First-principles data

r2SCAN meta-GGA predicts that ZnBe(SeO4)2 (P-4) has a shear modulus of 16 GPa and a Young's modulus of 39 GPa.

r²SCAN+rVV10 gives MgTe (Cmc21) a shear modulus of 14 GPa and a Young's modulus of 38 GPa.

r2SCAN meta-GGA predicts that FeCoGe4 (P4/nbm) has a shear modulus of 66 GPa and a Young's modulus of 167 GPa.

r2SCAN meta-GGA gives antifluorite Li2Se (Fm-3m) a shear modulus of 28 GPa and a Young's modulus of 67 GPa.

r2SCAN meta-GGA gives BeNb3O6 (Cmc21) a shear modulus of 90 GPa and a Young's modulus of 225 GPa.

r2SCAN meta-GGA predicts that NbWO4 (I41md) has a shear modulus of 113 GPa and a Young's modulus of 300 GPa.

r²SCAN+U predicts that MgMoO3 (Pnma) has a shear modulus of 86 GPa and a Young's modulus of 225 GPa.

r2SCAN meta-GGA predicts that Mn2Nb20O17 (I4/mmm) has a shear modulus of 126 GPa and a Young's modulus of 318 GPa.

r²SCAN+rVV10 gives BaBe2(BO3)F3 (P63) a shear modulus of 47 GPa and a Young's modulus of 118 GPa.

r²SCAN+rVV10 predicts that InGa3Te8Cl12 (R32) has a shear modulus of 3 GPa and a Young's modulus of 7 GPa.

r²SCAN+U predicts that LuCr2Mo5O12 (R3) has a shear modulus of 74 GPa and a Young's modulus of 197 GPa.

r2SCAN meta-GGA predicts that MgSiO3 (P21) has a shear modulus of 35 GPa and a Young's modulus of 88 GPa. Measurements on MgSiO3 (orthorhombic perovskite, Pnma) find a shear modulus of 184 GPa. Measurements on MgSiO3 (phase not stated) find a Young's modulus of 90 GPa (ceramic).